DFT results

Crystal; System; Theory; Remark; Result
the bcc Mo(110) / 15 atomic planes of Ta-terminated rock-salt TaN(111) / bcc Mo(110) junction; listed from the bottom up, matched at 6:5:6 surface cells, strained by up to 0.9%, each crystal's close-packed rows turned from the last one's by 19° then 19°; PBEsol + Landauer transport; "the same calculation in r2SCAN missed its lab check on sharp joins of pure metals; an idealized interface; a layer is distorted or partly rebuilt"; "RA product 2.72 fΩ m²; electron reflection coefficient R (mean) 76.9 %; Landauer conductance per unit cross-sectional area 0.2825 ×10¹⁵ S/m²"
(20-23) twin boundary of TaN with the WC structure; -; r2SCAN + Landauer transport; "this method missed its lab check on pure metals' clean boundaries; a lower structure may exist; sensitive to the cell, as the crystal has few channels; may not be converged"; "RA product 98.0 fΩ m²; electron reflection coefficient R (mean) 73.4 %; Landauer conductance per unit cross-sectional area 0.007495 ×10¹⁵ S/m²"
the fcc Cu(111) / fcc Ir(111) junction; listed from the bottom up, coherent, strained by up to 3.8%, close-packed rows parallel; LAK + Landauer transport; "the same calculation in r2SCAN missed its lab check; an idealized interface"; "RA product 0.442 fΩ m²; mean electron reflection probability for incidence from the lower Cu 21.0 %; electron reflection coefficient R (mean), top Ir side incidence 56.1 %; Landauer conductance per unit cross-sectional area 0.8720 ×10¹⁵ S/m²"
Σ21 (541)[-111] symmetric tilt grain boundary in CsCl-type NiAl; -; PBEsol + Landauer transport; the same calculation in r2SCAN missed its lab check on pure metals' clean boundaries; "RA product 0.610 fΩ m²; electron reflection coefficient R (mean) 38.9 %; Landauer conductance per unit cross-sectional area 0.6377 ×10¹⁵ S/m²"
the Σ19 (116)[1-10] symmetric tilt grain boundary in bcc Nb; -; LAK + Landauer transport; the same calculation in r2SCAN missed its lab check; "RA product 0.683 fΩ m²; electron reflection coefficient R (mean) 56.5 %; Landauer conductance per unit cross-sectional area 0.8275 ×10¹⁵ S/m²"
Σ7 (321)[-111] symmetric tilt grain boundary in L12 Al3Sc; -; PBEsol + Landauer transport; the same calculation in r2SCAN missed its lab check on pure metals' clean boundaries; "RA product 1.83 fΩ m²; electron reflection coefficient R (mean) 50.9 %; Landauer conductance per unit cross-sectional area 0.2784 ×10¹⁵ S/m²"
Σ99 (771)[1-10] symmetric tilt grain boundary in fcc Rh; -; PBEsol + Landauer transport; "the same calculation in r2SCAN missed its lab check; a lower structure may exist"; "RA product 0.383 fΩ m²; electron reflection coefficient R (mean) 46.8 %; Landauer conductance per unit cross-sectional area 1.222 ×10¹⁵ S/m²"
Σ5 (430)/(100)[001] asymmetric tilt grain boundary in bcc Mo; -; r2SCAN + Landauer transport; "this method missed its lab check; may not be converged"; "RA product 0.943 fΩ m²; mean electron reflectance with the (430) grain as the incident side 52.1 %; mean electron reflectance with the (100) grain as the incident side 54.3 %; Landauer conductance per unit cross-sectional area 0.5644 ×10¹⁵ S/m²"